Calculated properties

ordered Sn<sub>0.1</sub>Si<sub>0.4</sub>Ge<sub>0.5</sub> (I-4), -1.6% [001] uniaxial strain by GLLB-SC → directionally averaged hole effective mass (harmonic mean) 0.156 m_0